When La2H2Te2SeS [Pm] is calculated with MS1 (remark: doubtful: the cell and its end members may not have kept one structure), the mixing energy relative to LaHTeSe and LaHTeS in the Pm structure is 16.29 meV/atom.